DFT results

| compound | symmetry | case | functional | result |
|---|---|---|---|---|
| tetragonal Cs2SCl2Br4 | I4/mmm, No. 139 | - | hybrid DFT (HSE06) | D_calc 3.659 g/cm³; average nearest-neighbor distance 2.718 Å; lattice parameter a 7.552 Å; c-axis lattice parameter 10.96 Å; ⟨d⟩ from the S site to its 6 NNs 2.425 Å |
| cubic Cu3Pt | Pm-3m, No. 221 | +2% (110) biaxial strain | DFT (r2SCAN) | D_calc 12.52 g/cm³; average nearest-neighbor distance 2.560 Å; d_min(Pt–first shell) 2.560 Å; distance from platinum to the furthest atom in its first coordination sphere 2.658 Å; ε_⊥ (normal to the (110) plane) -1.738 % |
| MgB2O4 | I4/m | - | DFT (r2SCAN) | D_calc 2.777 g/cm³; average nearest-neighbor distance 1.558 Å; lattice parameter a 5.689 Å; c-axis lattice parameter 4.061 Å; ⟨d⟩ from the O site to its 2 NNs 1.483 Å |
| rhombohedral ReNbS4 | R3m, No. 160 | - | r²SCAN+D3(BJ) | D_calc 6.217 g/cm³; average nearest-neighbor distance 2.425 Å; lattice parameter a 3.288 Å; c-axis lattice parameter 34.86 Å; ⟨d⟩ from the Re site to its 6 NNs 2.392 Å |